Simulation summary

## 4H-carborundum in P6_3mc, Be_Si–Al_Si center, 4H polytype, charge -1, spin 1, on the hexagonal site of Si and the hexagonal site of Si, about C1 symmetry, nucleus: Al with 4 C at 1.96 to 2.01 Å, part of the defect, 3.63 Å from the atom with the most spin
PBEsol on HSE06 geometries results
remark: the ground state is unsure; rough, as it's sensitive to the k-mesh; the isotropic part lacks core polarization
isotropic hyperfine parameter a for ²⁷Al: -4.04 MHz
²⁷Al dipolar hyperfine coupling b (A∥ = a_iso + 2b): 3.83 MHz

## InGaZnO4 in non-crystalline form, reaction Zn-O + H2S → Zn-SH + H-O of one molecule with one Zn-O bond, lowest located in a site search for this bond type
r2SCAN+rVV10 results
remark: this method missed its lab check on reaction energies; a learned potential made the glass; the search is unsure in glasses with a metal; the attacked bond doesn't fully break
E(product) − E(empty glass) − E(free molecule): -0.32 eV

## Si(110) surface whose outermost atoms are each bonded to one terminal H, ordered monolayer of the alkene C12H7F17 (Si-H* + R-CH=CH2 → Si-CH2CH2R*, R = 1H,1H,2H,2H-perfluorodecyl), grafting density 3.19 molecules/nm², 2 per simulation cell
optB88-vdW on rev-vdW-DF2 geometries results
remark: not checked against measurements
ΔE_rxn per molecule (vs uncoated surface + gas, negative if favourable): -2.53 eV

## reaction Ru(hfac)2(CO)2(g) + 7/2 O2(g) → Ru(s) + 5 CF2O(g) + CO2(g) + 6 CO(g) + 2 HF(g), hfac: hexafluoroacetylacetonate
r2SCAN+rVV10//rev-vdW-DF2 results
remark: this method missed its lab check, putting depositions too far uphill
ΔE_elec of reaction: -6.66 eV
free energy change of the reaction at 200 °C, 1 bar of each gas: -14.79 eV
free energy change of the reaction at 300 °C, 1 bar of each gas: -16.34 eV
free energy change of the reaction at 400 °C, 1 bar of each gas: -17.89 eV

## amorphous In-Ga-O with In:Ga = 1:2, Ga atom (bonded to 5 O at 1.85 to 2.05 Å), pristine, quenched model 3
r2SCAN with semicore states results
remark: such values missed their lab check; a learned potential made the glass
⁷¹Ga quadrupolar coupling constant C_Q: 28.0 MHz

## amorphous SiO2 with 4.1 × 10¹⁴ F atoms/cm², etch step (*O)SiF3 + HF(g) + H2O(g) → *OH + H2O(g) + SiF4(g) (HF breaking the last Si-O back bond, with H2O as the proton's relay; once the site has reacted with 1 HF), scission of the 1.61 Å bond at the Si with starting bonds Si-F 1.56, 1.57, 1.57 Å and Si-O 1.61 Å, in-plane cell area 1.45 nm²
transition-state theory on HSE06-D3(BJ)//r2SCAN+rVV10 results
remark: r2SCAN+rVV10 missed its lab check on barriers; one patch of a glass that a learned potential made; one site of one small amorphous model; the products lie above the transition state; the saddle may be that of another motion; the surface is metastable, as it has a lower form
log10 of the elementary-step rate constant in s⁻¹ from the adsorbed state at T = 25 °C: 2.1
log10 of the elementary-step rate constant in s⁻¹ from the adsorbed state at T = 250 °C: 6.0
log10 of the elementary-step rate constant in s⁻¹ from the adsorbed state at T = 600 °C: 8.0

## polar Pca2₁ phase of Hf0.5Zr0.5O2 with 12.5 cat.% La and compensating vacancies on 3.12% of O sites, in-plane cell vectors of the polar phase's (001) plane scaled by -2% biaxial strain, own orientation of lowest energy, one special quasi-random Hf14Zr14La4O62 cell
r2SCAN+rVV10 results
CN_eff(La): 7.1
average bond length lav of La: 2.425 angstrom
CN_eff(Hf): 6.6
average bond length lav of Hf: 2.126 angstrom
CN_eff(Zr): 6.2
average bond length lav of Zr: 2.125 angstrom

## Si dangling bond back-bonded to three O atoms near the Si(001)/SiO2 interface, model 4, 3.3 Å into the amorphous SiO2 from interface 1, total charge 0, reaction: Si• + HF → Si-F + H
HSE06 results
remark: one path at one site in one model; not checked against measurements
reaction energy from isolated reactants to isolated products: -0.96 eV

## cubic Y2O3 in Ia-3, Ge on Y's site next to a vacancy of O, charge 0, spin 1/2, on the Y site with 6 O at a mean 2.28 Å, about C1 symmetry, nucleus: Y with 5 O at 2.17 to 2.31 Å, 3.71 Å from the atom with the most spin
HSE06 results
remark: this charge is never the stable one; the isotropic part lacks core polarization
isotropic hyperfine constant a of yttrium-89: -22.3 MHz
⁸⁹Y dipolar hyperfine coupling constant T (A∥ = A_iso + 2T): -2.71 MHz

## the reaction Cu(hfac)(cod)* → Cu(cod)* + hfac* on Al-terminated θ-CuAl2(001) precovered with 15.9 Al per nm², 1.83 nm² cell, cod: 1,5-cyclooctadiene, hfac: hexafluoroacetylacetonate
optB88-vdW//rev-vdW-DF2 results
remark: the same calculation in rev-vdW-DF2 missed its lab check on clean surfaces' barriers; the surface itself rearranges; the saddle has no imaginary mode on a rigid slab
Ea from the adsorbed reactant: 0.20 eV

## HfSiO4 in I41/amd, Mn on Hf's site, net spin 4 μB at charge -1 and 5 μB at charge -2
DD-r2SCAN results
remark: such values missed their lab check
Franck–Condon relaxation energy in charge state -1 after a vertical transition from charge state -2: 1.29 eV
Huang–Rhys factor in charge state -1, starting from the geometry of charge state -2: 32
1D effective phonon energy ħΩ, charge -1, -1/-2 CCD: 34 meV
Franck–Condon relaxation energy in charge state -2 after a vertical transition from charge state -1: 1.51 eV
Huang–Rhys factor in charge state -2, starting from the geometry of charge state -1: 40
1D effective phonon energy ħΩ, charge -2, -1/-2 CCD: 32 meV

## decomposition step of surface-bound cyclic CH2CH2CH2CH2CH2CH to cyclic CH2CH2CH2CH2CHCH plus adsorbed H on Pt(111)
optB88-vdW//rev-vdW-DF2 results
remark: the same calculation in rev-vdW-DF2 missed its lab check
Ea from the adsorbed reactant: 0.87 eV

## scandium trialuminide in Pm-3m, random distribution of Pd on the Al sublattice, concentration 16% on the aluminum sublattice, 12.0 per 100 sites overall, frozen ions, orientationally averaged
LDA + Kubo-Greenwood on PBEsol geometries results
residual (zero-temperature) resistivity: 93.9 uOhm cm
ρ_res/c (c = defect concentration): 7.8 μΩ cm per % of sites

## NiF2(110), reaction Ni* + 2 F* + SiH4(g) → Ni vacancy + NiHF(g) + SiH3F(g) at a top Ni atom (originally bonded to 5 F), 1.20 nm² cell
ωB97M-V//r2SCAN+rVV10 results
remark: r2SCAN+rVV10 missed its lab check on which materials etch; a structure isn't fully relaxed
net reaction energy per atom removed: 5.36 eV

## the aqueous cleavage of the Si-O bond of Si(CH3)2(OH)-OH (a cluster model of a low-k organosilicate) by OH⁻, 3 further explicit waters, etchant at 1 mol/L, associative path
ωB97M-V/C-PCM//B3LYP-D4 results
remark: this method missed its lab check
Gibbs free energy of the reactant complex relative to the separated reactants at 25 °C: -2.7 kJ/mol
Gibbs free energy change at 25 °C from the separated reactants to transition state 1 (Si-O bond-forming step): 61.5 kJ/mol
relative Gibbs energy of the intermediate adduct (25 °C, separated reactants taken as zero): 52.5 kJ/mol
Gibbs free energy of TS2 (Si–O bond cleavage) relative to the separated reactants at 25 °C: 60.5 kJ/mol
Gibbs energy ΔG of the post-reactive complex relative to the reactants at infinite separation (25 °C): -4.1 kJ/mol

## dissociation of adsorbed Co(CH2CHCH2) into adsorbed Co(CH2CHCH) and H on the Co/Si-terminated CoSi2(110) surface
r2SCAN+rVV10//rev-vdW-DF2 results
remark: the same calculation in rev-vdW-DF2 missed its lab check; the surface itself rearranges
Ea from the adsorbed reactant: 0.68 eV

## V_O + S near the interface of a-HfO2 on a-InGa3Zn2O8, d_int = 0.2 Å (in a-HfO2, from interface #1)
r2SCAN results
remark: one site in one model; one charge is only metastable; the glass itself may hold the carrier; the passivant doesn't stay bonded at the defect; includes a wider rearrangement of the stack; an unsure charge correction; the same calculation in HSE06 missed its lab check
ε(+6/+5) − E_VBM, a-InGa3Zn2O8: 2.12 eV

## o-hafnium(IV) oxide in Pca2_1, C_O, at the O site with 4 Hf neighbors (average distance 2.18 Å), spin moment 1 μB in the +3 charge state and 0 μB in the +2 charge state
HISS results
remark: it has rearranged away from the named sites; such values missed their lab check
Franck–Condon relaxation energy in charge state +3 after a vertical transition from charge state +2: 1.30 eV
Huang–Rhys factor in charge state +3, starting from the geometry of charge state +2: 35
1D effective phonon energy ħΩ, charge +3, +3/+2 CCD: 32 meV
Franck–Condon relaxation energy in charge state +2 after a vertical transition from charge state +3: 1.25 eV
Huang–Rhys factor in charge state +2, starting from the geometry of charge state +3: 35
1D effective phonon energy ħΩ, charge +2, +3/+2 CCD: 31 meV

## gaseous GaMe(tBu), name: (tert-butyl)(methyl)gallium
binary-encounter-Bethe (BEB) theory on G0W0 levels//ωB97X-D3(BJ) results
remark: not checked against measurements
Maxwell-averaged electron ionisation rate coefficient ⟨σv⟩ at Te = 2 eV: 9.4e-16 m³/s
Maxwell-averaged electron ionisation rate coefficient ⟨σv⟩ at Te = 3 eV: 5.5e-15 m³/s
Maxwell-averaged electron ionisation rate coefficient ⟨σv⟩ at Te = 5 eV: 3e-14 m³/s
Maxwell-averaged electron ionisation rate coefficient ⟨σv⟩ at Te = 10 eV: 1.4e-13 m³/s

## gas-phase dissociation SeH(hmds)⁻ → SeH + hmds⁻, hmds: bis(trimethylsilyl)amido
ωB97M-V//ωB97X-D3(BJ) results
remark: not checked against measurements
reaction energy for dissociation at 0 K: 0.72 eV

## otherwise clean InAs(110), reaction Al(CH3)2* → AlCH3* + CH3(g) (desorption of a radical) at a surface As atom, 1.57 nm² cell
r2SCAN+rVV10 results
remark: not checked against measurements
calculated desorption energy: 2.77 eV

## amorphous In-Ga-Zn oxide (In:Ga:Zn = 2:1:2), O atom (bonded to 2 In and 2 Zn; to 1 In and 2 Zn without the defect; 2.72 Å from the defect) at interstitial H (charge -1; as H on metal; nearest metals Zn at 1.7 Å, Zn at 1.7 Å, In at 3.2 Å, In at 3.2 Å and Zn at 3.5 Å)
r2SCAN results
remark: such values missed their lab check; a learned potential made the glass; usually not the lowest form at this charge
oxygen-17 quadrupolar coupling C_Q: -1.98 MHz
electric field gradient asymmetry parameter: 0.87

## nitrogen dangling bond with two Si neighbours and one Ga neighbour plus an added F atom, near the interface of Si3N4 grown on the polar faces of Al0.25Ga0.75N, d = 1.1 Å into a-Si3N4 from the metal-polar (0001) Al0.25Ga0.75N interface (#1)
HSE06 results
remark: one site in one model; a lower structure may be missing; the passivant doesn't stay bonded at the defect; the defect moves or rebonds away from this site; a nearby site is lower; a lower state of another sort isn't counted; this method missed its lab check
ε(0/-1) − E_VBM, Al0.25Ga0.75N: 1.28 eV

## Si-terminated C49-TiSi2(021) with one Ti atom 1.3 Å below the surface replaced by Mg, cell axes a < c < b, Mg moves off the lattice site on relaxation
rev-vdW-DF2 results
remark: this method missed its lab check on pure metals; the real surface would probably be partly covered by its own adatoms
E_f(Mg_Ti) with respect to solid Mg and Ti: 1.75 eV
energy of the impurity at this site relative to the same kind of site 4.5 Å deep (negative means more stable here): -1.09 eV

## C–O bond scission of adsorbed CO to C* and O* on Ir(100)
harmonic transition-state theory on rev-vdW-DF2 results
remark: this method missed its lab check on barriers
log10 k_fwd (s⁻¹) at 200 °C: -10.3
log10 k_fwd (s⁻¹) at 300 °C: -6.5
log10 k_fwd (s⁻¹) at 400 °C: -3.8
log10 of the reverse rate constant in s⁻¹ at 300 °C, per site at unit coverages: 0.2
common logarithm of the reaction probability per molecule striking the surface from the gas at 300 °C: -3.0

## amorphous In-Ga-Zn oxide (In:Ga:Zn = 3:2:1), O atom (bonded to 3 In and 1 Ga; 2.68 Å from the defect) at an O vacancy holding two H (charge +2; as one H on metal and a hydroxyl; the missing O was bonded to 3 In and 1 Ga; nearest metals In at 2.1 Å, In at 2.2 Å, Ga at 2.4 Å, In at 2.4 Å and Ga at 3.7 Å)
r2SCAN results
remark: such values missed their lab check; a learned potential made the glass
oxygen-17 quadrupolar coupling C_Q: 2.52 MHz
electric field gradient asymmetry parameter: 0.66

## aluminium nitride, Zn_Al–Li_Al center, charge -1, spin 1, about Cs symmetry, nucleus: Al with 4 N at 1.86 to 1.91 Å, 4.63 Å from the atom with the most spin, mean of 4 alike
HSE06 results
quadrupole coupling constant CQ(²⁷Al): 4.77 MHz
asymmetry parameter η: 0.43
N↑ − N↓ in the atom's Voronoi cell: -0.001 electrons
s-projected spin magnetization within the atom's PAW sphere: -0.003 electrons
p-orbital spin population in the atom's PAW sphere: -0.005 electrons
integrated d spin density inside the atomic PAW sphere: 0.004 electrons

## amorphous 1:1:4 indium-gallium-zinc oxide, In atom (bonded to 4 O at 2.01 to 2.17 Å), pristine, quenched model 6
LAK on r2SCAN geometries results
remark: such values missed their lab check, which had only other elements; a learned potential made the glass
quadrupole coupling constant C_Q of ¹¹⁵In: 276 MHz

## amorphous AlOF (a-AlOF), ligand transfer F* + BBr3 → Br* + BFBr2, which hands Br to a top Al atom (originally bonded to 4 F and 2 O), A = 1.39 nm² per surface cell
ωB97M-V//r2SCAN+rVV10 results
remark: r2SCAN+rVV10 missed its lab check on barriers; a lower path may exist; includes a rearrangement after desorption; one site of one small amorphous model; the saddle may be that of another motion; the starting site has a lower form
overall energy barrier, desorption included (largest energy rise from any state to any later state): 0.89 eV

## otherwise H-covered diamond(001)-2×1, reaction NH2* → NH* + H* (decomposition of an adsorbed fragment; the group's H moves to a surface C atom that is bonded to its site) at the two atoms of one dimer (C-NH2 and bare C), 1.01 nm² cell
rev-vdW-DF2//r2SCAN+rVV10 results
remark: r2SCAN+rVV10 missed its lab check on barriers
activation energy relative to the initial point of the path: 1.39 eV
backward reaction barrier: 1.68 eV

## initially bare TiN(100), after adsorbing 1.4 I per nm², reaction 1/2 I2(g) → I(surface), 0.71 nm² cell
rev-vdW-DF2//r2SCAN+rVV10 results
remark: not checked against measurements
cumulative average reaction energy up to this coverage, starting from zero: -1.80 eV

## α-In2Se3-prototype monolayer AlGaS2Se (top to bottom S-Ga-Se-Al-S), uniform polarization switching, lattice not relaxed along the path, polar form with fourfold metal below
r2SCAN results
remark: not checked against measurements
polarization switching barrier starting from the polar form: 15.71 meV per 5-atom cell
energy barrier for back-switching from the reversed polarization: 362.76 meV per 5-atom cell